DFT results

magnesium copper gallium sulfide Mg<sub>2</sub>CuGaS<sub>4</sub> (I-42m), platinum-on-copper substitution, 1 out of 5; DFT-PBEsol; net spin moment of the cell 1 μB; largest spin moment on one atom 0.409 μB
AgCu5Zn4 (P4/mmm), (101) surface, 8.6 Å film; hybrid DFT (HSE06); computed band gap 0.0 eV